{"compound": "a-InGaZnO4", "system": "O atom (bonded to 1 In and 2 Ga; 2.57 Å from the defect) at an O vacancy (charge 0; the missing O was bonded to 3 In and 1 Ga; nearest metals In at 1.8 Å, In at 2.0 Å, In at 2.2 Å, Ga at 2.4 Å and Ga at 3.3 Å)", "method": "r2SCAN", "remark": "not checked against measurements; a learned potential made the glass; with the core hole its sign may differ", "initial-state O 1s binding-energy shift (relative to its element's mean in the defect-free film) [eV]": 0.06, "initial-state O 1s binding-energy shift (relative to the same atom without the defect) [eV]": 0.35}